With r2SCAN+rVV10, we obtain for the (11-20) facet of hexagonal CrN (chromium(III) nitride) (P-6m2, No. 187) (9.4 Å film) an electron work function of 4.7 eV.
With LDA, we obtain for the (010) surface of TiNiGe2 (Pmn21) (11.5 Å film) an electron work function of 4.3 eV.
Calculations on the (11-20) facet of trigonal HfMoC (P3m1, No. 156) (4.7 Å film) with RPBE yield an electron work function of 3.3 eV.
Calculations on the (110) surface of ZrTiS2 (P4mm) (7.4 Å film) with LDA yield an electron work function of 3.5 eV.
Calculations on the (110) facet of cubic LiPdGa2 (Fm-3m, No. 225) (8.8 Å film) with PBE yield an electron work function of 3.7 eV.
With LDA, we obtain for the (100) facet of tetragonal ZrVSi (P4/nmm, No. 129) (9.2 Å film) an electron work function of 4.1 eV.
Calculations on the (100) facet of D0a Cu3Al (6.4 Å film) with PBE yield an electron work function of 4.7 eV.
With PBE, we obtain for the (010) surface of MnP-type PdSi (Pnma) (6.9 Å film) an electron work function of 4.5 eV.
With PBE, we obtain for the (10-11) facet of rhombohedral SiSn (R-3m, No. 166) (14.3 Å film, hydrogen-capped) (remark: doubtful) an electron work function of 3.8 eV.
With r²SCAN, we obtain for the (010) surface of AgCu4Al5 (Cm) (8.2 Å film) an electron work function of 4.7 eV.
Calculations on a two-dimensional crystal of WReMoS6 with PBE yield an electron work function of 4.0 eV.
In experiments on ZrB2 (P6/mmm), the work function is 3.7 eV (probably effective work function, type uncertain, thermionic emission). With LDA, we obtain for the (11-20) surface of AlB2-type ZrB2 (P6/mmm) (9.4 Å film) an electron work function of 4.2 eV.
With PBEsol, we obtain for the (11-20) facet of rhombohedral PdNiSi4 (R-3m, No. 166) (7.9 Å film) an electron work function of 4.7 eV.
Calculations on a thin (100)-oriented layer of Y3Au2 (about 8 Å thick) with PBEsol yield an electron work function of 3.5 eV.
Calculations on the (001) facet of pyrite-type rhodium ditelluride (12.9 Å film) with r²SCAN yield an electron work function of 4.6 eV.
With PBEsol, we obtain for the (010) facet of orthorhombic CoAuInBi (Pmn21, No. 31) (14.2 Å film) an electron work function of 4.2 eV.
Calculations on the (110) facet of tetragonal ScVMnCo (P4mm, No. 99) (8.3 Å film) with PBE (remark: doubtful) yield an electron work function of 4.0 eV.
Calculations on a thin (0001)-oriented layer of Ti (titanium) (about 9 Å thick, with Nb for the outermost Ti) with WC yield an electron work function of 4.9 eV.
With revPBE, we obtain for a two-dimensional crystal of MoSe2 (molybdenum(IV) selenide) an electron work function of 4.9 eV.
With PBEsol, we obtain for a two-dimensional crystal of ZrSnS2TeSe (remark: doubtful) an electron work function of 5.2 eV.
Calculations on the (001) facet of MoPt2-type VNi2 (11.4 Å film) with PBE yield an electron work function of 4.9 eV.
Calculations on the (100) surface of TiFe3Co2 (Cmmm) (4.0 Å film) with AM05 (remark: doubtful) yield an electron work function of 4.2 eV.
Experiment gives PtSi (Pnma) a work function of 5.4 eV (300 K). With RPBE, we obtain for the (001) facet of orthorhombic platinum monosilicide (Pnma, No. 62) (9.0 Å film) an electron work function of 4.7 eV.
As measured, TiN (Fm-3m) has a work function of 4.7 eV. With r²SCAN, we obtain for the (001) facet of delta-titanium(III) nitride (12.6 Å film) an electron work function of 2.8 eV.
With r²SCAN, we obtain for the (110) facet of orthorhombic ScVSi4 (F222, No. 22) (8.3 Å film) an electron work function of 3.8 eV.
With PBEsol, we obtain for the (010) facet of orthorhombic BaPd2SbBi (Pmm2, No. 25) (7.3 Å film) an electron work function of 3.5 eV.
Calculations on the (001) facet of orthorhombic NbIrSi (Pnma, No. 62) (3.6 Å film) with LDA yield an electron work function of 4.3 eV.
With PBEsol, we obtain for the (110) facet of eta-AuSn4 (Ccce, No. 68) (11.6 Å film) an electron work function of 4.2 eV.
Calculations on the (11-20) facet of hexagonal TaNbC2 (P-6m2, No. 187) (9.3 Å film) with PW91 yield an electron work function of 4.2 eV.
With PBE, we obtain for the (100) facet of tetragonal Ba2Sb (I4/mmm, No. 139) (7.9 Å film) an electron work function of 2.6 eV.
With PBEsol, we obtain for the (10-11) facet of rhombohedral RhPd (R-3m, No. 166) (9.3 Å film) an electron work function of 5.1 eV.
With LDA, we obtain for the (110) facet of orthorhombic Fe2Ni (Cmme, No. 67) (4.6 Å film) (remark: doubtful: the cells may differ in a second way, such as a distortion that only some of them made, so their differences needn't come from the stated change) an electron work function of 4.6 eV.